{"formula": "ordered Hg0.75Zn0.25Se0.25Te0.75", "sg": "#25", "xc": "Stillinger-Weber (force field)", "lowest optical phonon at the zone centre (negative if imaginary) [cm⁻¹]": 39.80}
{"formula": "SnInPd6", "sg": "#225", "xc": "PET-OMat-S (machine-learned potential)", "lowest optical phonon at the zone centre (negative if imaginary) [cm⁻¹]": 43.88}
{"formula": "Ga4NAs3", "sg": "#25", "xc": "PET-OMat-S (machine-learned potential)", "lowest optical phonon at the zone centre (negative if imaginary) [cm⁻¹]": 61.25}
{"formula": "V2Al", "sg": "Cmcm", "case": "+3% biaxial strain in the (010) plane, other dimensions held", "xc": "HSE06", "lowest optical phonon at the zone centre (negative if imaginary) [cm⁻¹]": -155.4}